Simulation summary

With r2SCAN, we obtain for zinc incorporated on the platinum sublattice in PtMg4Si2 [R-3m] (1 in 4) a unit-cell parameter a of 4.410 Å, a c of 25.20 Å, a ⟨d_NN⟩ (dopant site, 2-fold coordination) of 2.327 Å and a relative change in volume per atom of 0.350 %. Calculations on NbTaHf [P3m1] with r2SCAN yield a unit-cell parameter a of 4.746 Å, a c of 2.968 Å, a mass per unit volume of 12.97 g/cm³, an average distance from each atom to its closest neighbor of 2.865 Å and a shortest interatomic distance of 2.830 Å. Calculations on AlGa5In2P8 [P3m1] with r2SCAN yield a unit-cell parameter a of 3.923 Å and a c of 25.97 Å. Calculations on CoAuS2 [R-3m] with r2SCAN yield a unit-cell parameter a of 3.357 Å, a c of 20.69 Å, a mass per unit volume of 7.897 g/cm³, an average distance from each atom to its closest neighbor of 2.263 Å and a shortest interatomic distance of 2.247 Å. With r2SCAN, we obtain for zinc incorporated on the platinum sublattice in PdPt2Ti2 [P4/mbm] (1 in 12) a unit-cell parameter a of 7.268 Å, a c of 3.024 Å, a ⟨d_NN⟩ (dopant site, 11-fold coordination) of 2.717 Å and a relative change in volume per atom of -0.130 %. Calculations on GaInSc4N6 [Pmm2] with r2SCAN yield a unit-cell parameter a of 3.173 Å, a cell length b of 4.529 Å and a c of 9.500 Å. With r2SCAN, we obtain for Al substituting for Ga (next to 4 Sb) in Ga2AsSb [P3m1] (1 in 16) a unit-cell parameter a of 4.171 Å, a c of 13.74 Å, a ⟨d_NN⟩ (dopant site, 4-fold coordination) of 2.621 Å and a relative change in volume per atom of 0.138 %. Calculations on carbon incorporated on the nitrogen sublattice (site 3 of 7) in In3Sc4N7 [Imm2] (1 in 14) with r2SCAN yield a unit-cell parameter a of 3.242 Å, a cell length b of 4.609 Å, a c of 22.54 Å, a ⟨d_NN⟩ (dopant site, 6-fold coordination) of 2.293 Å and a relative change in volume per atom of 0.838 %.